Simulation summary

D024 Pt3Ti (P63/mmc), (0001)-oriented surface, 15.7 Å thick
functional: DFT (LDA)
remark: doubtful: it includes the strain energy of another functional's geometry
surface energy σ: 2.28 J m-2

Co2Ir2Ru (P-3m1), (10-10)-oriented surface, 9.2 Å thick
functional: SevenNet-l3i5 (machine-learned potential)
surface energy σ: 2.63 J m-2

P2RuSc6 (P-62m), (10-10)-oriented surface, 12.4 Å thick
functional: DFT-r2SCAN
surface energy σ: 0.94 J m-2

TaIrZn2 (F-43m), (110) surface, 6.5 Å film
functional: r2SCAN+SOC
surface energy σ: 1.95 J m-2

CeS2 (cerium disulfide) (P4/nmm), (100)-oriented surface, 4.0 Å thick
functional: DFT-r2SCAN
surface energy σ: 0.12 J m-2

AgBa2Sr (Pnma), (010)-oriented surface, 16.6 Å thick
functional: HSEsol
remark: doubtful: it includes the strain energy of another functional's geometry
surface energy σ: 0.38 J m-2

AlCNSi (P3m1), (11-20)-oriented surface, 9.3 Å thick
functional: DFT-HSE06
surface energy σ: 2.63 J m-2

Ti2TaNb3 (P-1), (001) surface, 13.8 Å film
functional: DFT-r2SCAN
surface energy σ: 2.25 J m-2

PbSSeSn (Cm), (010)-oriented surface, 6.3 Å thick
functional: PET-OMat-S (machine-learned potential)
surface energy σ: 0.38 J m-2

CdHgS2 (P-4m2), (100)-oriented surface, 14.5 Å thick
functional: DFT-PBEsol
surface energy σ: 0.34 J m-2

Sr2AgO2Br (R-3m), (11-20) surface, 4.0 Å film
functional: r2SCAN+D3(BJ)
surface energy σ: 0.72 J m-2

CeOsSi3 (I4mm), (100) surface, 10.4 Å film
functional: PET-OMat-S (machine-learned potential)
surface energy σ: 1.41 J m-2

CsCl-type uranium antimonide, (110)-oriented surface, 15.6 Å thick
functional: MACE-MPA-0 (machine-learned potential)
surface energy σ: 0.74 J m-2

Ba3F3N (P21/m), (010)-oriented surface, 10.0 Å thick
functional: DFT-PBEsol
surface energy σ: 0.53 J m-2

Rh3Ru (I4/mmm), (100)-oriented surface, 7.5 Å thick
functional: DFT-r2SCAN
surface energy σ: 2.86 J m-2

Ga2In3Te5 (C2/m), (010)-oriented surface, 8.5 Å thick
functional: DFT-r2SCAN
surface energy σ: 0.21 J m-2

CoCuPt (I4mm), (110)-oriented surface, 11.3 Å thick
functional: PET-OMat-S (machine-learned potential)
surface energy σ: 1.99 J m-2

NiO2Rb3 (P42/mnm), (100)-oriented surface, 12.5 Å thick
functional: SevenNet-0 (machine-learned potential)
surface energy σ: 0.16 J m-2

La4N2O3 (C2/m), (010)-oriented surface, 7.3 Å thick
functional: DFT (LDA)
remark: doubtful: it includes the strain energy of another functional's geometry
surface energy σ: 1.08 J m-2

Cu5Zn6 (Immm), (010) surface, 9.4 Å film
functional: HSE12s
remark: doubtful: it includes the strain energy of another functional's geometry
surface energy σ: 1.22 J m-2

B2Ba2MgS6 (C2/m), (100)-oriented surface, 9.9 Å thick
functional: PET-MAD-S 1.6 (machine-learned potential)
surface energy σ: 0.47 J m-2

PtAl3 (Pnma), (100) surface, 3.4 Å film
functional: AM05
remark: doubtful: it includes the strain energy of another functional's geometry
surface energy σ: 1.42 J m-2

IrLa3Pt (C2/m), (100)-oriented surface, 14.2 Å thick
functional: MACE-MPA-0 (machine-learned potential)
surface energy σ: 0.58 J m-2

Mo3Nb5 (P4/mmm), (110)-oriented surface, 9.1 Å thick
functional: DFT-PBEsol
surface energy σ: 2.68 J m-2